DFT results

r²SCAN predicts that a Ga atom (bonded to 4 O; 3.77 Å from the defect) at interstitial H (charge -1; as a hydroxyl; nearest metals Ga at 2.6 Å, In at 2.7 Å, In at 2.8 Å, In at 3.0 Å and In at 3.4 Å) in amorphous indium gallium zinc oxide with an atomic ratio of In:Ga:Zn = 3:2:1 (remark: such values missed their lab check; a learned potential made the glass; it may ionize in a larger cell; metals trap two of the electrons, and in HSE06 such forms are almost never as stable as charge +1) has a quadrupole coupling C_Q of ⁷¹Ga of 15.3 MHz and a field-gradient asymmetry η of 0.19.
r2SCAN+rVV10 predicts that a freestanding ZrO2 membrane with (111) faces and 3 cation layers, derived from the monoclinic P21/c polymorph (4 O replaced by 2 F apiece on each surface per 49 Å² cell) (remark: not checked against measurements) has a change in ionisation energy from the bare film (from the bulk band edge, mean of both faces) of 2.63 eV.
ωB97M-V//ωB97X-D3(BJ) gives gaseous ScCl3(PMe3) (name: trichloro(trimethylphosphine)scandium) a root-mean-square radius of the orbital emptied by vertical ionization of 2.1 Å.
optB86b-vdW on r2SCAN geometries predicts that Ti solute in ZrB2 (zirconium diboride) in P6/mmm, no. 191 (chemical potentials bounded by the elemental phases or spontaneous vacancy formation, competing compounds not considered) (remark: not checked against measurements; may not be converged with the cell's size; this route is in doubt) has an equilibrium activation energy of diffusion as an interstitial, from its most stable site (Zr-rich) of 11.28 eV and an equilibrium activation energy of diffusion as an interstitial, from its most stable site (B-rich) of 14.44 eV.